Computed values

With rigid-ion Morse (force field), we obtain for Ba2TiSnO6 [Fm-3m] a G_Hill of 88.35 GPa, a polycrystalline Young's modulus (Hill) of 223.5 GPa, an elastic constant C11 of 240.0 GPa, an elastic constant C12 of 117.8 GPa, an elastic constant C44 of 113.2 GPa and a νH of 0.265.

Calculations on orthorhombic SrPbZr2O6 [Pmm2, #25] with LDA yield a G_Hill of 63.31 GPa, a polycrystalline Young's modulus (Hill) of 166.1 GPa, a νH of 0.312, a polycrystalline longitudinal elastic wave velocity vl of 5.834 km/s and a vt (polycrystal) of 3.050 km/s.